Calculated properties

Compound & Symmetry & Method & Remark & Incompressibility [GPa] \\
\hline
Co4PdNi3 & C2/m & PET-OMat-S (machine-learned potential) & - & 183 \\
H$_{2}$HgNCl & Pmma & rev-vdW-DF2 & - & 35 \\
ordered Ti$_{4}$Al$_{0.5}$Ga$_{2.5}$ & C2/m & SevenNet-0 (machine-learned potential) & - & 118 \\
GaRbBr$_{6}$ & P1 & DFT (PBEsol) & - & 5 \\
CuPtCo & P4mm & DFT (PBEsol) & - & 225 \\
Al$_{2}$Rh$_{2}$Ca & P4/nmm & PET-MAD-S 1.6 (machine-learned potential) & - & 100 \\
ZnCu$_{2}$Au & F222 & r2SCAN meta-GGA & - & 149 \\
PdCs$_{2}$S$_{2}$ & Cmc2$_{1}$ & PET-OMAD-S (machine-learned potential) & - & 32 \\
Pd$_{3}$Zr & I4/mmm & SOGGA & - & 198 \\
BiSc$_{2}$SbTe$_{6}$ & Pm & SevenNet-0+D3(BJ) (machine-learned potential) & - & 42 \\
CoLaSr & Cmcm & PET-OMat-S (machine-learned potential) & - & 14 \\
CrPd4Au4 & I4/mmm & MACE-MPA-0 (machine-learned potential) & not the ground state & 137 \\
MoNbW$_{4}$Ge$_{4}$Si$_{8}$ & Amm2 & SevenNet-0 (machine-learned potential) & - & 189 \\
SnW$_{6}$V$_{2}$ & Immm & PET-OMAD-S (machine-learned potential) & - & 242 \\
BiPd$_{4}$Pt$_{4}$ & I4/mmm & PET-MAD-S 1.6 (machine-learned potential) & - & 173 \\
AgAu$_{4}$Nb & P4/mmm & MACE-MPA-0 (machine-learned potential) & - & 128 \\
Ni$_{3}$Pt$_{4}$Ta$_{2}$ & C2/m & EAM (force field) & - & 206 \\
Sc$_{6}$GeTe$_{4}$S & C2/m & r2SCAN meta-GGA & - & 67 \\
Zn$_{2}$Ni$_{6}$Pt & C2/m & DFT (PBEsol) & - & 208 \\
Ti3IrCo2 & P-3m1 & r2SCAN meta-GGA & - & 188 \\
ordered CdI$_{1.25}$Br$_{0.75}$ & Pm & PET-OMAD-S+D3(BJ) (machine-learned potential) & - & 24 \\
Au$_{3}$CuAg$_{10}$ & Pm & EAM (force field) & - & 114 \\
Cu2BiO3 & P21/c & r2SCAN meta-GGA & - & 94 \\
Y4Ag3Zn & P4/mmm & DFT (PBEsol) & - & 74 \\
Ru6Co8CuAg & P1 & PET-OMat-S (machine-learned potential) & - & 194 \\
Zr$_{5}$Se$_{7}$O & R3m & MACE-MPA-0 (machine-learned potential) & - & 56 \\
LuYLa$_{2}$O$_{4}$Te$_{2}$ & Amm2 & SevenNet-l3i5 (machine-learned potential) & - & 63 \\
Co$_{5}$MnV$_{2}$Ta$_{4}$ & Amm2 & SevenNet-0 (machine-learned potential) & - & 202 \\
Rh$_{6}$MgSiAs$_{3}$ & P$\bar{6}$m2 & HSE06 hybrid DFT & - & 210 \\
In$_{2}$AgNi & Imm2 & PET-OMat-S (machine-learned potential) & - & 70 \\
Sn2Ge3Si & Cm & PET-MAD-S 1.6 (machine-learned potential) & - & 57 \\
Al$_{2}$AuTi$_{3}$ & P4/mmm & MACE-MPA-0 (machine-learned potential) & - & 133 \\